{"formula": "TaMoS3Se", "sg": "#156", "xc": "LDA", "remark": "doubtful: it includes the strain energy of another functional's geometry", "ΔHf [eV/atom]": -1.06}
{"formula": "LiAgBi2O6", "sg": "R32", "xc": "PBEsol", "ΔHf [eV/atom]": -0.94}
{"formula": "LuScTi2O7", "sg": "#15", "xc": "PBE", "remark": "doubtful: it includes the strain energy of another functional's geometry", "ΔHf [eV/atom]": -3.31}
{"formula": "LaIn2BO6", "sg": "#155", "xc": "vdW-DF-C09", "remark": "doubtful: it includes the strain energy of another functional's geometry", "ΔHf [eV/atom]": -2.10}
{"formula": "Hg6S3SeTe2", "sg": "#156", "xc": "PET-OMat-S (machine-learned potential)", "ΔHf [eV/atom]": -0.12}
{"formula": "CoNi2Zr4P8", "sg": "#115", "xc": "PBE", "ΔHf [eV/atom]": -0.98}
{"formula": "HgPbSSe", "sg": "Pmm2", "xc": "LDA", "ΔHf [eV/atom]": -0.21}
{"formula": "AgCu2Al", "sg": "#166", "xc": "PBE", "ΔHf [eV/atom]": -0.08}
{"formula": "SrMgCoF6", "sg": "P-31c", "xc": "PBE+U", "ΔHf [eV/atom]": -3.49}
{"formula": "Ge2Y2Te5", "sg": "#164", "xc": "PET-OMat-S (machine-learned potential)", "remark": "doubtful: it includes the strain energy of another functional's geometry", "ΔHf [eV/atom]": -0.76}
{"formula": "In8WSSe6", "sg": "#156", "xc": "rev-vdW-DF2", "remark": "doubtful: it includes the strain energy of another functional's geometry", "ΔHf [eV/atom]": -0.20}
{"formula": "PbGe", "sg": "#119", "xc": "PBE", "remark": "doubtful: it includes the strain energy of another functional's geometry", "ΔHf [eV/atom]": 0.31}
{"formula": "IrNiCu4Ga4", "sg": "#99", "xc": "SevenNet-0 (machine-learned potential)", "remark": "doubtful: it relaxed to a cell whose proportions differ from the given one's by over 8%", "ΔHf [eV/atom]": -0.14}
{"formula": "bismuth oxysulphide", "sg": "#160", "xc": "MACE-MPA-0 (machine-learned potential)", "remark": "doubtful: it includes the strain energy of another functional's geometry", "ΔHf [eV/atom]": -0.85}
{"formula": "PtAgCuAl", "sg": "#47", "xc": "PBEsol", "remark": "doubtful: it includes the strain energy of another functional's geometry", "ΔHf [eV/atom]": -0.35}
{"formula": "BaSc2TiO6", "sg": "#44", "xc": "MACE-MPA-0+D3(BJ) (machine-learned potential)", "ΔHf [eV/atom]": -3.37}
{"formula": "ordered HgSe0.25Te0.75", "sg": "#115", "xc": "PBE", "ΔHf [eV/atom]": -0.17}
{"formula": "zinc telluride", "xc": "PBE", "ΔHf [eV/atom]": -0.46, "experiment": "formation enthalpy -28.1 kcal/mol (298 K)"}
{"formula": "LaFe5", "sg": "#191", "xc": "LDA", "remark": "doubtful: it includes the strain energy of another functional's geometry", "ΔHf [eV/atom]": 0.20}
{"formula": "MgSn3O4", "sg": "#123", "xc": "PBEsol", "remark": "doubtful: it includes the strain energy of another functional's geometry", "ΔHf [eV/atom]": -1.38}
{"formula": "Hf4TaN5", "sg": "#139", "xc": "PET-MAD-S 1.6 (machine-learned potential)", "ΔHf [eV/atom]": -1.73}
{"formula": "Sr3Ni2Sn4O14", "sg": "C2", "xc": "PBE+U", "ΔHf [eV/atom]": -2.09}
{"formula": "VNbO4", "sg": "#113", "case": "FM spin arrangement", "xc": "rSCAN", "remark": "doubtful: it includes the strain energy of another functional's geometry", "ΔHf [eV/atom]": -2.88}
{"formula": "Au5Cu3Sn8", "sg": "P-3m1", "xc": "PBE", "ΔHf [eV/atom]": -0.09}
{"formula": "SrBaHf2O6", "sg": "#123", "xc": "PBE", "ΔHf [eV/atom]": -3.38}
{"formula": "LiCo3C", "sg": "#221", "xc": "PBEsol", "remark": "doubtful: it includes the strain energy of another functional's geometry", "ΔHf [eV/atom]": 0.07}
{"formula": "CaCdI4", "sg": "P2/m", "xc": "PBE+D3(BJ)", "ΔHf [eV/atom]": -1.40}
{"formula": "NbSSe", "sg": "#187", "xc": "r²SCAN+rVV10", "remark": "doubtful: it includes the strain energy of another functional's geometry", "ΔHf [eV/atom]": -1.11}
{"formula": "SrSc2HfO6", "sg": "#155", "xc": "SevenNet-0 (machine-learned potential)", "ΔHf [eV/atom]": -3.28}
{"formula": "Sn3Ge5Si4", "sg": "#156", "xc": "PET-MAD-S 1.6 (machine-learned potential)", "ΔHf [eV/atom]": 0.11}
{"formula": "Ba2SI2", "sg": "#72", "xc": "PBE", "ΔHf [eV/atom]": -1.96}
{"formula": "ZrNbCl6", "sg": "#225", "xc": "SCAN", "remark": "doubtful: it includes the strain energy of another functional's geometry", "ΔHf [eV/atom]": -1.53}